Simulation summary

| compound | system | method | remark | result |
|---|---|---|---|---|
| SiCl4 adsorbed on β-Si3N4(0001) carrying 6.0 F atoms and 6.0 NH groups per square nanometre | coverage 0.67 per nm², intact | ωB97M-V//r2SCAN+rVV10 | not checked against measurements | E_ads (negative for stable adsorption) -0.42 eV |
| K adatom on a free-standing 1H-MoTe2 monolayer containing a single top-layer Te vacancy | - | HSE06+rVV10 on r2SCAN+rVV10 geometries | the same calculation in r2SCAN+rVV10 missed its lab check | E_ads at the most favorable site, referenced to the isolated atom, positive for binding 2.85 eV; E_TS − E_free atom for penetration through the sheet 2.42 eV; energy at the most stable site relative to an adatom on the pristine sheet -1.29 eV; energy at the top of the pass-through path measured from the adatom state on the pristine monolayer 3.98 eV |
| non-crystalline SiO2 with 4.1 surface OH groups per square nanometer | reaction [C2H3O2]* + Ru(acac)2(CO)2 → [C2H3O2]Ru(acac)2(CO)* + CO (Ru(acac)2(CO)2 = bis(acetylacetonato)dicarbonylruthenium) at a full inhibitor layer of acetic acid (bound by AcOH + OH* → C2H3O2* + H2O; 3.4 per nm²), less one molecule per cell,, 1.45 nm² cell, gas at 10 Pa | transition-state theory on rev-vdW-DF2//r2SCAN+rVV10 | not checked against measurements; an unconfirmed saddle; one patch of a glass that a learned potential made; the slab has a lower form; with estimated vibrations | log10 of the surface reaction rate constant relative to the adsorbed state, k in s⁻¹, T = 250 °C -13.5 |
| substitutional W on one Si site 1.5 Å below the Si-terminated IrSi(011) surface | axes b < a < c | rev-vdW-DF2 | this method missed its lab check on pure metals; a whole plane shifted sideways, so it may depend on the slab's size | substitution energy E_sub (W on the Si site, elemental solid reference states) 2.06 eV |
| single Ta atom on freestanding monolayer 1H-MoSe2 with a V_Mo defect | - | r2SCAN+rVV10 | not checked against measurements; the atom falls into the opening, which then holds it; leaving the opening costs more | ΔE‡ for passage through the sheet, relative to the landing site 0.00 eV |
| otherwise H-covered AlN(0001) | reaction Ga(CH3)3(g) + NH2* → NH(Ga(CH3)2)* + CH4(g) (exchange with a surface group; the two bonds swap partners) at a surface Al atom, H on three top atoms in four, a neighbouring Al bears H, 1.00 nm² cell | transition-state theory on r2SCAN+rVV10 | not checked against measurements; a lower path may exist; the surface rearranged as it relaxed | log10 of the reaction rate per free site in s⁻¹ from the gas at 1 Torr and 1100 °C -2.8; log10 of the reaction rate per free site in s⁻¹ from the gas at 1 Torr and 1350 °C -2.2; log10 of the reaction rate per free site in s⁻¹ from the gas at 1 Torr and 1600 °C -1.8; log10[k(1100 °C)/s⁻¹], starting from the adsorbed state 7.3; log10[k(1350 °C)/s⁻¹], starting from the adsorbed state 8.1; log10[k(1600 °C)/s⁻¹], starting from the adsorbed state 8.7 |
| hydroxylated alpha-Al2O3 (0001) carrying 15.3 × 10¹⁴ bridging OH/cm² | band of the O-H stretch of OH bonded to two Al (the lower in wavenumber of 2 such; one mode per cell) at the reacting site before the step O-H* + O-HfCl3* → (O)2HfCl2* + HCl (earlier: HfCl4 binds at O-H and loses Cl as HCl), 1.4 nm² cell | PBEsol | such values missed their lab check in r2SCAN+rVV10 | harmonic vibrational frequency 3660 cm⁻¹ |
| gas-phase dissociation InH3(py) → InH3 + pyridine | py: pyridine | r2SCAN-D4//ωB97X-D3(BJ) | not checked against measurements | bond dissociation energy at 0 K 0.86 eV |